Calculated properties

SeSi₂ (Cmcm, orthorhombic); r2SCANh; magnetic moment per atom: 0.00 μ_B/atom
CaPtSi (Pnma); DFT (r2SCAN); magnetic moment per atom: 0.00 μ_B/atom